Q: What does revPBE give for ordered Ta$_{0.5}$Nb$_{0.5}$P in No. 7 (ordered, space group Pc, 75% unlike pairs) (remark: doubtful: it includes the strain energy of another functional's geometry)?
A: The energy relative to the Pc ordering with 38% unlike pairs is -0.046 meV per atom.

Task: estimate the PBE result for ordered Si$_{0.5}$Sn$_{0.5}$ in No. 15 ((001)-plane biaxial strain: +1%) (remark: doubtful: the gap is so narrow that the bands may be crossed or inverted).
Answer: computed direct band gap 0.302 eV

Q: What does PET-OMAD-S (machine-learned potential) give for InAlSb2 in P3m1?
A: The elastic constant C$_{44}$ is 19.76 GPa, the VRH Poisson's ratio is 0.293, the empirically predicted hardness H$_V$ is 3.335 GPa, the aggregate compressional wave velocity V$_P$ is 3.870 km s⁻¹, the isotropic aggregate V$_S$ is 2.093 km s⁻¹ and the Debye temperature derived from elastic moduli is 219.7 K.

Q: What does LDA give for Ti$_4$Ni$_4$GeSi$_3$ in No. 6 (under an applied pressure of 16 GPa)?
A: The density of electronic states g(E) within roughly 0.4 eV on either side of the Fermi level is 0.473 states/eV per atom.

Task: estimate the LDA result for Pb$_2$TiSnO$_6$ in No. 87 ((110) in-plane biaxial strain of +1%, no out-of-plane cell relaxation).
Answer: mean NN distance 2.096 Å, shortest O–X distance (X in the first shell) 1.943 Å and maximum first-shell bond length around oxygen 2.074 Å

Task: estimate the LDA result for ScTaO4 in I-4m2 (+3% uniaxial strain along [100]).
Answer: computed direct band gap 2.891 eV

Q: What does PET-OMat-S (machine-learned potential) give for RuCoPdSi6 in I4mm?
A: The elastic constant C$_{44}$ is 47.22 GPa.

Task: estimate the rev-vdW-DF2 result for Pb$_2$Si$_3$C$_4$Ge in No. 160.
Answer: mass density 6.683 g/cm³, mean NN distance 2.053 Å, unit-cell edge length a 3.214 Å, lattice parameter c 51.59 Å and mean first-shell distance ⟨R⟩ for the Pb site 2.258 Å